Rb2S (Pnma), (010) surface, 5.0 Å film by PBE+D3 (remark: doubtful: it includes the strain energy of another functional's geometry) -> surface energy per unit area 0.33 J m-2
monoclinic In₆Sn(100) surface (No. 12), 11.2 Å thick layer by DFT-PBEsol -> surface energy per unit area 0.51 J m-2
theta-Al2O3 (C2/m), (100) surface, 17.4 Å film by MS2 (remark: doubtful: it includes the strain energy of another functional's geometry) -> surface energy per unit area 0.77 J m-2; vs measured: Al2O3 (phase not stated): mean surface energy 0.9 J/m²
trigonal ordered W₀.₅Mo₀.₅N(112̄0) surface (No. 156), 4.3 Å thick layer by DFT (LDA) -> surface energy per unit area 1.80 J m-2